Calculated properties

hydroxylated m-HfO2(001) (7.6 bridging OH/nm²) after adsorption of 3.8 HF/nm², cell area 1.05 nm²
functional: r2SCAN+rVV10
mean net atomic charge (Bader) before modification, surface Hf that gains 1 added F neighbors: 2.69 e
mean QTAIM (Bader) atomic charge of surface Hf in the modified surface, 1 added F attached: 2.77 e
pre-modification average Hf–O back-bond distance (bonds that remain unbroken) at surface Hf sites that bind 1 added F: 2.093 Å
average backbond length to O after the modification for surface Hf bound to 1 of the added F (intact backbonds only): 2.152 Å

F/W(110) (single adatom)
functional: transition-state theory on RPBE with r2SCAN+rVV10's prefactor
remark: the same calculation in r2SCAN+rVV10 missed its lab check on barriers; only a scale, as the barrier is under 3 kT
k_hop per path along the easiest direction (T = 400 °C): 1.6e+11 s⁻¹

Nb [Im-3m, cubic], substitutional tin
functional: RPBE + defect scattering theory
residual resistivity per atomic percent in the dilute limit: 5.61 μΩ cm per at.%

anatase polymorph of TiO2 with 4 Ga and 4 Sb incorporated substitutionally at Ti sites for every 8 formula units, lowest in energy of the arrangements tried, relaxed to σij = 0, P2/c space group, ideal anatase frame with a ≤ b, one domain, fixed-strain response at 0 K
functional: DFT-PBEsol
remark: the same calculation in r2SCAN+rVV10 missed its lab check
average static dielectric constant: 11.1
εa(0): 12.2
static dielectric constant along b: 12.2
c-axis static dielectric constant: 8.77